* clean W(100), one impact of a neutral 8 eV He atom, target at 0 K, bombarded at normal incidence, line of incidence 0.42 Å from W in the surface plane and 1.76 Å from W 1.5 Å beneath it, depth zero at the highest host atom, negative on the vacuum side: r2SCAN molecular dynamics (remark: one trajectory, not a mean) nearest-neighbor distance dNN of the projectile at 0.7 fs 3.50 angstrom, nearest-neighbor distance dNN of the projectile at 4 fs 2.85 angstrom, nearest-neighbor distance dNN of the projectile at 7.3 fs 2.21 angstrom, nearest-neighbor distance dNN of the projectile at 10.7 fs 1.58 angstrom, nearest-neighbor distance dNN of the projectile at 13.7 fs 1.24 angstrom, nearest-neighbor distance dNN of the projectile at 16.4 fs 1.46 angstrom
* bare Pt(111), one impact of a neutral 6.8 eV Xe atom, incident at 45° from the normal, on a line that passes 1.34 Å from Pt at the top and 1.03 Å from Pt at the top, slab at 0 K, depths below the host's highest atom, negative above it: r2SCAN molecular dynamics (remark: one trajectory, not a mean) nearest-neighbor distance dNN of the projectile at 133.1 fs 2.24 angstrom, nearest-neighbor distance dNN of the projectile at 193.1 fs 2.75 angstrom, nearest-neighbor distance dNN of the projectile at 250.3 fs 3.23 angstrom, nearest-neighbor distance dNN of the projectile at 278.4 fs 3.61 angstrom, nearest-neighbor distance dNN of the projectile at 335.1 fs 4.55 angstrom
* (2×1)-reconstructed silicon (100) surface with one bromine atom bonded to each dimer atom, one impact of a neutral 50 eV Ar atom, incident along the normal, aimed at a point 0.1 Å from the highest atom, which is Br, on a line that passes 0.10 Å from Br 2.1 Å above the top and 0.70 Å from Si at the top, slab at 0 K, depths below the host's highest atom, negative above it: r2SCAN molecular dynamics (remark: one trajectory, not a mean) nearest-neighbor distance dNN of the projectile at 0.8 fs 3.88 angstrom, nearest-neighbor distance dNN of the projectile at 5 fs 3.23 angstrom, nearest-neighbor distance dNN of the projectile at 9.2 fs 2.58 angstrom, nearest-neighbor distance dNN of the projectile at 13.5 fs 1.94 angstrom, nearest-neighbor distance dNN of the projectile at 19.5 fs 1.35 angstrom, nearest-neighbor distance dNN of the projectile at 33.1 fs 2.96 angstrom